1. Ge2SnF8 (C2/m, #12), nanosheet, layer count 1: vdW-DF3-opt2 EA 3.78 eV
2. NdZnAsO (P4/nmm, #129), (100) face, t_film = 8.0 Å: PBEsol EA 3.75 eV
3. BSe, sheet: PBEsol+D3 EA 2.90 eV
4. Sr3SSe2 (Immm, #71), (010) face, t_film = 9.2 Å: r2SCAN EA 1.86 eV
5. CsLiPbSe2 (C2/m, #12), (100) face, t_film = 7.6 Å: r2SCAN EA 2.34 eV
6. ordered Rb2S0.5Se0.5 (P4/mmm, #123), (101) face, t_film = 18.0 Å: r2SCAN EA 0.86 eV
7. SrAl2Te4, (100)-oriented slab, ~12 Å thick, indexed on the ordered crystal's axes, outermost Te replaced by S: WC EA 3.04 eV
8. strontium iron niobate (P21/c, #14), (010) face, t_film = 8.3 Å: PBEsol (remark: not the ground state; doubtful) EA 4.06 eV
9. ZrTi2Se6 (C2/m, #12), nanosheet, layer count 1: HISS+SOC (remark: doubtful: this k-mesh is coarse for a metal) EA 5.17 eV
10. BaPdS2, (110)-oriented slab, ≈11 Å thick, Ba → Pb substitution at the outermost Ba sites: r2SCAN EA 4.05 eV
11. MgBeZnTe3 (P3m1, #156), (11-20) face, t_film = 4.2 Å: r2SCAN EA 3.35 eV
12. TlHF2, (100) film, about 9 Å thick (on the ordered crystal's own axes), with Br for the outermost F: sX-LDA EA 4.84 eV
13. ordered Mg0.2Cd0.8S0.6Se0.4 (R3m, #160), (11-20) face, t_film = 6.3 Å: MS0 EA 3.72 eV
14. ordered Hg0.5Zn0.5S0.75Te0.25 (P3m1, #156), (11-20) face, t_film = 4.0 Å: r2SCAN EA 3.56 eV
15. LaPbSbO6 (P312), (11-20) surface, 5.5 Å film: HSE06 EA 4.65 eV
16. Ba2NF (R-3m, #166), (10-10) face, t_film = 3.4 Å: HSE06 EA 1.36 eV
17. KAg2PSe4 (I-42m, #121), (100) face, t_film = 6.8 Å: r2SCAN+rVV10 EA 3.40 eV
18. WC-type ZrSe (P-6m2), (11-20) surface, 15.9 Å film: r2SCAN EA 3.31 eV
19. Ga4TeSeS2 (Pm), sheet, 3 layers: LDA (remark: doubtful) EA 4.16 eV
20. KZnP (P-6m2, #187), (11-20) face, t_film = 12.1 Å: TASK EA 0.95 eV
21. PoGa2Se4 (I4/m, #87), (100) face, t_film = 11.3 Å: LDA EA 4.87 eV
22. LiSnBr3 (Cmc21), sheet, 1 layer: LDA EA 4.01 eV
23. LaAgOSe (P4/nmm, #129), (101) face, t_film = 11.2 Å: r2SCAN EA 1.68 eV
24. CsAcS2 (R3m, #160), (11-20) face, t_film = 6.6 Å: mBEEF EA 1.70 eV